| compound | space group | system | theory | remark | result |
|---|---|---|---|---|---|
| Ge1 O8 Si1 Sn2 | C2 | neutral Sn_i, supercell of 24 atoms | HSE06@PBE | - | calculated max. energy gap near EF 2.388 eV; calculated ε(lowest unoccupied) − ε(highest occupied) 2.388 eV |
| Mo1 S3 Ta1 Te1 | Pm | As_S (site 1 of 6), on 1 of 12 sublattice sites | vdW-DF3-opt2 | - | N(E) within ~0.4 eV of EF 0.542 states/eV per atom |
| Ag1 O2 Rb1 S1 Tl4 | P4/mmm | - | HSE06 | - | calculated band gap 0.00 eV |
| Ni1 Pt3 Se8 | R-3m | Br_Se (next to 3 Pt), on 1 of 32 sublattice sites | r2SCAN+D3(BJ) | - | unit cell dimension a 7.285 Å; c-axis lattice parameter 17.08 Å; average distance from the dopant site to its 3 nearest neighbors 2.615 Å; volume change per atom 0.361 % |
| Co3Pd2 | P63/mmc | - | r2SCAN | - | unit cell dimension a 2.637 Å; c-axis lattice parameter 21.05 Å |
| TlCuZrSe3 | Cmcm | (110) surface, 7.4 Å film | PBEsol | - | IP 5.17 eV |
| Co8 Hf3 Nb1 | R3m | neutral v_Hf (next to 12 Co, 1 Hf and 3 Nb), supercell of 36 atoms | r2SCAN | - | N(E) within ~0.4 eV of EF 0.907 states/eV per atom; spin polarization near EF -23.32 %; net μ_spin per cell 25.55 μB; maximum local spin moment 1.514 μB |
| Cl1 F1 In2 S8 Sb4 | Cm | - | r2SCAN+D3(BJ) | - | ρ 4.476 g/cm³; average nearest-neighbour interatomic distance 2.487 Å; unit cell dimension a 19.85 Å; b-axis lattice constant 3.806 Å; c-axis lattice parameter 11.43 Å; ∠(a, c) of the conventional cell 118.0 degrees |
| D03 Fe3Si | - | Mo_Fe (next to 4 Fe and 4 Si), doped with 8.33% molybdenum | PBEsol+DMFT | - | largest long-lived d-shell local moment in the paramagnetic state 2.184 μB; max. d-shell μ_inst 2.497 μB |
| CsCl-type CaPd | Pm-3m | (1 1 0) face, 12.3 Å thick layer | r2SCAN | - | γ_surf 0.80 J/m^2 |
| MgRh4Zn2Ge | P4/mmm | Au substituting for Zn (site 2 of 2), 1 in 8 | r2SCAN | - | N(E) within ~0.4 eV of EF 0.366 states/eV per atom |
| La2NiRuO6 | P21/c | (010) surface, 5.6 Å film | r2SCAN+rVV10 | - | IP 4.52 eV |
| ordered In0.5Al0.5Po | I4/mcm | - | r2SCAN | - | ΔHf -0.27 eV/atom |
| Mg3Cd2HgS6 | Cm | neutral Mg vacancy (site 1 of 3), 36-atom cell | PBEsol | doubtful: the moment doesn't fit the electron count, so bands are partly filled on this k-mesh | net μ_spin per cell 1.599 μB; maximum local spin moment 0.199 μB |
| Cu1 Ga1 Pt4 | C2/m | (1 0 0) face, 16.5 Å thick layer | HSE06 | - | calculated band gap 0.00 eV |
| Br1 H1 K2 O1 | P21/m | - | MACE-MPA-0 (machine-learned potential) | - | ΔHf -1.63 eV/atom |
| H1 Hf1 N1 | F-43m | (1 1 0) face, 8.7 Å thick layer | sX-LDA | - | calculated direct gap Eg,dir 2.051 eV |
| Cr1 F1 Li2 O2 | P-3m1 | neutral O_i, pure-element reservoirs, 24-atom supercell | N12 | not the ground state | formation energy 2.56 eV |
| ordered ScSi1.5Ge1.5 | C2/m | - | r2SCAN+SOC | - | N(E) within ~0.4 eV of EF 0.332 states/eV per atom |
| Ir1 O8 S2 | C2/m | F_O (site 1 of 3), on 1 of 24 sublattice sites | r2SCAN50 | doubtful | calculated max. energy gap near EF 3.703 eV |
| S5 Se1 Sr6 | C2/m | - | r2SCAN | - | ΔHf -2.47 eV/atom |
| Bi1 Ca2 La1 O6 | R-3 | (11-20) face, 12.0 Å thick layer | SOGGA | - | electron affinity 3.68 eV |
| SrCaPI | R3m | - | PET-OMAD-S+D3(BJ) (machine-learned potential) | - | shear modulus (VRH average) 23.18 GPa; modulus of elasticity (Hill average) 57.32 GPa; single-crystal elastic constant C11 72.49 GPa; single-crystal elastic constant C12 19.93 GPa; single-crystal elastic constant C13 22.47 GPa; single-crystal elastic constant C33 53.89 GPa |
| Ge1 Si1 Zr3 | C2/m | Sb_Si, on 1 of 6 sublattice sites | rev-vdW-DF2 | - | N(E) within ~0.4 eV of EF 0.708 states/eV per atom |